Calculated properties

Y2Ru2O7 [Fd-3m], (110) surface
functional: DFT-r2SCAN
adsorption energy of intact H2 (r²SCAN): -0.47 eV

post-perovskite CaIrO3, (010) face
functional: DFT-r2SCAN
adsorption energy of intact H2 (r²SCAN): -0.15 eV

SSe4Zn5 [R3m], (11-20) face
functional: DFT-r2SCAN
adsorption energy of intact H2 (r²SCAN): -0.06 eV

BaO3Ta [Pm-3m], (100) face
functional: DFT-r2SCAN
adsorption energy of intact H2 (r²SCAN): -0.23 eV